Computed values

When an ordered monolayer of the alcohol C18H38O (R-OH → RO* + ½ H2, R = octadecyl) on clean Cu(100) is calculated with r2SCAN+rVV10 on rev-vdW-DF2 geometries (remark: this kind of calculation missed its lab check), the surface coverage that minimizes the energy per molecule (out of 3.94, 4.51 and 5.26) is 5.26 molecules/nm².
When an ordered monolayer of the phosphonic acid C6H6F9O3P (R-PO(OH)2 → RPO3H* + ½ H2, R = 1H,1H,2H,2H-perfluorohexyl) on clean Rh(111) is calculated with r2SCAN+rVV10 on rev-vdW-DF2 geometries (remark: this kind of calculation missed its lab check), the surface coverage that minimizes the energy per molecule (out of 2.3, 2.68 and 3.22) is 3.22 molecules/nm².
We ran optB88-vdW on rev-vdW-DF2 geometries on an ordered monolayer of the phosphonic acid C12H24F3O3P (R-PO(OH)2 → RPO3H* + ½ H2, R = 12,12,12-trifluorododecyl) on clean Al(111) (remark: this kind of calculation missed its lab check) and found that its surface coverage that minimizes the energy per molecule (out of 3.63, 4.15 and 4.84) is 3.63 molecules/nm².
When an ordered monolayer of the amine C8H19N (R-NH2 → RNH2*, R = octyl) on bare tetragonal SrTiO3(001), SrO-ended is calculated with optB88-vdW on rev-vdW-DF2 geometries (remark: this kind of calculation missed its lab check), the surface coverage giving the lowest energy per molecule, out of 3.3 and 4.95 is 4.95 molecules/nm².
When an ordered monolayer of the carboxylic acid C11H5F17O2 (R-COOH → RCOO* + ½ H2, R = 1H,1H,2H,2H-perfluorodecyl) on clean Re(0001) is calculated with optB88-vdW on rev-vdW-DF2 geometries (remark: this kind of calculation missed its lab check), the surface coverage that minimizes the energy per molecule (out of 2.54, 3.05 and 3.81) is 3.81 molecules/nm².
When an ordered monolayer of the carboxylic acid C5H10O2 (R-COOH → RCOO* + ½ H2, R = butyl) on clean Nb(110) is calculated with BEEF-vdW on rev-vdW-DF2 geometries (remark: this kind of calculation missed its lab check; at one density or more, a carboxylate has bent over, and binds through its carbon too), the surface coverage that minimizes the energy per molecule (out of 3.72, 4.34 and 5.21) is 3.72 molecules/nm².
We ran optB88-vdW on rev-vdW-DF2 geometries on an ordered monolayer of the thiol C12H26S (R-SH → RS* + ½ H2, R = dodecyl) on unfunctionalized NiAl(110) (remark: this kind of calculation missed its lab check) and found that its surface coverage giving the lowest energy per molecule, out of 3.46 and 4.33 is 3.46 molecules/nm².
When an ordered monolayer of the carboxylic acid C7H5F9O2 (R-COOH → RCOO* + ½ H2, R = 1H,1H,2H,2H-perfluorohexyl) on clean Ag(111) is calculated with r2SCAN+rVV10 on rev-vdW-DF2 geometries (remark: this kind of calculation missed its lab check), the surface coverage that minimizes the energy per molecule (out of 2.32, 2.78 and 3.47) is 2.32 molecules/nm².
When an ordered monolayer of the aminosilane C8H21NSi (O-H* + R-SiMe2(NMe2) → O-SiMe2R* + HNMe2, R = butyl) on hydroxylated α-Al2O3(1-102) with 4.1 terminal and 4.1 bridging OH per nm² is calculated with BEEF-vdW on rev-vdW-DF2 geometries (remark: this kind of calculation missed its lab check), the surface coverage giving the lowest energy per molecule, out of 2.05 and 2.74 is 2.05 molecules/nm².
When an ordered monolayer of the carboxylic acid C8H8O2 (R-COOH → RCOO* + H*, R = benzyl, H* on a surface anion) on unfunctionalized AlN(10-10) is calculated with r2SCAN+rVV10 on rev-vdW-DF2 geometries (remark: this kind of calculation missed its lab check), the surface coverage that minimizes the energy per molecule (out of 2.59, 3.24 and 4.32) is 2.59 molecules/nm².
We ran BEEF-vdW on rev-vdW-DF2 geometries on an ordered monolayer of the amine C4H11N (R-NH2 → RNH2*, R = butyl) on bare monoclinic ZrO2(001) (remark: this kind of calculation missed its lab check; at one density or more, includes a rearrangement of the surface) and found that its surface coverage giving the lowest energy per molecule, out of 2.48 and 3.73 is 2.48 molecules/nm².
We ran r2SCAN+rVV10 on rev-vdW-DF2 geometries on an ordered monolayer of the carboxylic acid C13H26O2 (R-COOH → RCOO* + H*, R = dodecyl, H* on a surface anion) on unfunctionalized GaN(10-10) (remark: this kind of calculation missed its lab check) and found that its surface coverage that minimizes the energy per molecule (out of 2.43, 3.04 and 4.06) is 3.04 molecules/nm².
We ran r2SCAN+rVV10 on rev-vdW-DF2 geometries on an ordered monolayer of the phosphonic acid C6H6F9O3P (R-PO(OH)2 → RPO3H* + ½ H2, R = 1H,1H,2H,2H-perfluorohexyl) on clean Ta(110) (remark: this kind of calculation missed its lab check) and found that its surface coverage that minimizes the energy per molecule (out of 2.61, 3.26 and 3.72) is 3.26 molecules/nm².
When an ordered monolayer of the thiol C6H6S (R-SH → RS* + ½ H2, R = phenyl) on clean Ir(111) is calculated with rev-vdW-DF2 (remark: this kind of calculation missed its lab check), the surface coverage that minimizes the energy per molecule (out of 3.93, 4.49 and 5.24) is 3.93 molecules/nm².
When an ordered monolayer of C6H6O (R-OH → RO* + ½ H2, R = phenyl) on clean Ni(111) is calculated with rev-vdW-DF2 (remark: this kind of calculation missed its lab check; at one density or more, a ring has leant over, and binds through its carbons), the surface coverage that minimizes the energy per molecule (out of 3.21, 3.85 and 4.81) is 3.85 molecules/nm².
We ran r2SCAN+rVV10 on rev-vdW-DF2 geometries on an ordered monolayer of the phosphonic acid C12H24F3O3P (R-PO(OH)2 → RPO3H* + H*, R = 12,12,12-trifluorododecyl, H* on a surface anion) on bare wurtzite ZnO(10-10) (remark: this kind of calculation missed its lab check; at one density or more, protons moved, so the layer isn't quite the equation's product) and found that its surface coverage that minimizes the energy per molecule (out of 2.39, 2.98 and 3.98) is 2.98 molecules/nm².